TASK run on interstitial-type O defect near the boundary of non-crystalline HfO2 on non-crystalline In2O3, 1.7 Å into the amorphous HfO2 from interface 2, bonded to 2 In + 1 O at charge +2, bonded to 2 Hf + 1 In at charge -2 (remark: one site in one model; a metastable level in HSE06; the defect moves or rebonds away from this site; not converged with the cell's size; the same calculation in HSE06 missed its lab check) finished: transition level above valence band of amorphous In2O3 (0/-1) = 1.73 eV